Computed values

When a 2D form of FeCl$_2$ (space group R$\bar{3}$m) (N = 4 layers) is calculated with LDA (VWN), the magnetic moment is 1.33 μ_B/atom.